| formula | space group | theory | E_form [eV per atom] |
|---|---|---|---|
| V2SnBaO8 | P-3m1 | PBEsol | -2.5 |